Computed values

| compound | case | method | remark | electrostatic potential offset Δφ of the upper layer relative to the lower (averaged over atomic positions) [mV] |
|---|---|---|---|---|
| AbC AcB-stacked antiparallel bilayer CaCl2 of CdI2 type | stacking written from the bottom layer up, anion sites capitalized | HSE06 on r2SCAN+rVV10 geometries | not checked against measurements | -64.3 |